Computed values

Crystal, Symmetry, Case, Theory, Remark, (0/-1) charge transition level above the VBM at -1.5% hydrostatic volume change [eV], (0/-1) charge transition level above the VBM at +1.5% hydrostatic volume change [eV], Thermodynamic transition level ε(0/-1) relative to the valence band maximum under -2% biaxial strain in the (001) plane [eV], Thermodynamic transition level ε(0/-1) relative to the valence band maximum under +2% biaxial strain in the (001) plane [eV], "Fermi level above EV at which the stable charge state changes between 0 and -1, at -1% strain under uniaxial stress along [100] [eV]", "Fermi level above EV at which the stable charge state changes between 0 and -1, at +1% strain under uniaxial stress along [100] [eV]"
o-hafnium oxide, Pca2_1, "Y–vacancy defect pair (Y(Hf)–V(O)), lowest-energy configuration for each charge state", HSE, the supercell may bias an open shell's anisotropy; its two charges lie on unlike sites or axes; not checked against measurements, 4.443, 4.415, 4.494, 4.340, 4.415, 4.441